ordered Ga0.875Al0.125P0.75As0.25 in Cmm2, #35, Sn_As center, 1-in-4 replacement by r2SCAN → substitution energy 1.93 eV